At the r2SCAN+rVV10 level, rhombohedral PuLa3Cs3Te8 (R-3m, #166) shows a Pu-projected spin moment magnitude from a calculation with spin-orbit coupling of 4.32 Bohr magnetons.

At the r2SCAN level, orthorhombic PuLu2O6 (Immm, #71) shows a Pu-projected spin moment magnitude from a calculation with spin-orbit coupling of 2.01 Bohr magnetons.

At the r2SCAN+U level, cubic AmCu6O8Cl (Fm-3m, #225) shows an Am-projected spin moment magnitude from a calculation with spin-orbit coupling of 4.32 Bohr magnetons and a total spin moment (SOC included) of 3.85 μB per formula unit.

According to r2SCAN+U, K4Pu2Br9 (P-3c1) has a Pu-projected spin moment magnitude from a calculation with spin-orbit coupling of 5.04 Bohr magnetons and a total spin moment (SOC included) of 10.74 μB per formula unit.